Computed values

| formula | space group | case | functional | result | experimental value |
|---|---|---|---|---|---|
| magnesium tungsten nitride (MgW$_3$N$_6$) | P6$_3$/mmc | - | DFT-r2SCAN | shear modulus 229 GPa; modulus of elasticity 557 GPa | - |
| potassium manganese iodide (K$_2$MnI$_6$) | P2$_1$/c | - | DFT-r2SCAN | volume 39.2 Å³/atom | - |
| Cs4Fe3F10 | Cmce | - | r2SCAN+U | volumetric mass density 4.58 g cm⁻³; formation energy with respect to competing phases 8 meV per atom | - |
| iron oxide (FeO) | Cccm | transition: Néel | r2SCAN+U linear response | θ$_{CW}$ (linear response) -610 K | FeO (Fm-3m): Curie-Weiss temperature = -570 K (fcc magnetic ion lattice) |
| gadolinium iridium beryllium silicide (Gd$_2$Ir$_3$BeSi$_4$) | P-4m2 | - | DFT-r2SCAN | volumetric mass density 10.37 g cm⁻³; formation energy with respect to competing phases 39 meV per atom; cohesive energy per atom 6.15 eV/atom; electronic DOS g(E$_F$) 0.36 per eV per atom | - |
| Cs$_4$Sn$_2$I$_7$Br$_5$ | Pm | gap: HSE06, wavelength: 589, thickness: 500 | r2SCAN+rVV10 | calculated Kane energy parameter of the lowest vertical band-to-band transition 0.08 eV | - |
| Mg2Al2S5 | P-3m1 | - | r2SCAN+rVV10 | magnetic moment 0.00 Bohr magnetons per atom | - |
| zirconium beryllium arsenide (Zr$_6$BeAs$_2$) | P-62m | - | DFT-r2SCAN | calculated E$_g$ 0.00 eV | - |
| Ca$_4$GdO(BO$_3$)$_3$ | Cm | - | DFT-r2SCAN | ΔE$_f$ -3.22 eV/atom | - |
| PbBiSbTe$_4$ | R-3m | - | DFT-r2SCAN | volumetric mass density 7.06 g cm⁻³; formation energy with respect to competing phases 7 meV per atom; cohesive energy per atom 2.67 eV/atom | - |
| YPdGa intermetallic | Pnma | - | DFT (LDA) | ΔE$_f$ -0.95 eV/atom | - |
| yttrium arsenide (Y$_7$As$_3$) | P6$_3$mc | - | DFT-PBE | volumetric mass density 5.27 g cm⁻³; formation energy with respect to competing phases 40 meV per atom; cohesive energy per atom 4.72 eV/atom; electronic DOS g(E$_F$) 0.93 per eV per atom | - |
| RbTaB$_2$O$_6$ | Pmn2$_1$ | - | DFT-r2SCAN | volume 14.0 Å³/atom | - |
| zirconium tantalum boride (Zr$_2$TaB$_6$) | P6/mmm | - | DFT-r2SCAN | magnetic moment 0.00 Bohr magnetons per atom | - |
| LiAlS2 | R32 | - | DFT-r2SCAN | calculated direct band gap 3.51 eV | - |
| Fe$_2$(OH)F$_5$ | C2 | - | r2SCAN+U | volumetric mass density 3.77 g cm⁻³; formation energy with respect to competing phases -4 meV per atom | - |
| Ba$_8$(O$_2$)$_9$ | Fmmm | start: HSE06 | derived from G₀W₀@HSE06 | band gap increase from HSE06 to G0W0 0.72 eV | - |
| Sb$_2$O$_3$ | P2$_1$ | no spin | r2SCAN+rVV10 | ΔE$_f$ -1.38 eV/atom | Sb2O3 (phase not stated): formation enthalpy = -690.2 kJ/mol (298 K) |
| sodium ruthenium niobium oxide (Na$_2$RuNbO$_6$) | P2$_1$/c | - | r2SCAN+rVV10 | magnetic moment 0.00 Bohr magnetons per atom | - |
| spinel MnGa$_2$O$_4$ | - | - | PBEsol+DMFT at 600 K, paramagnetic | highest DMFT-calculated instantaneous local moment along the quantization axis 4.85 μB; maximum single-axis long-lived local moment of the paramagnetic phase from DMFT 4.8 μB; DMFT band gap in the paramagnetic phase 3.6 eV | - |
| strontium iron titanium oxide (Sr$_2$FeTiO$_6$) | R-3m | element: Fe | PBEsol+U+V (U and V by linear response) | largest magnetic moment on any atom calculated with PBEsol+U+V 3.88 μB | - |
| Sc$_6$ZnGa intermetallic | P-6m2 | - | DFT-r2SCAN | ΔE$_f$ -0.26 eV/atom | - |
| Co(OH)3 | P21 | - | r2SCAN+U+rVV10 | magnetic moment 0.00 Bohr magnetons per atom | - |
| sodium calcium molybdenum sulfide (Na$_4$CaMo$_2$S$_6$) | C2 | - | DFT-r2SCAN | volumetric mass density 2.96 g cm⁻³; cohesive energy per atom 3.98 eV/atom | - |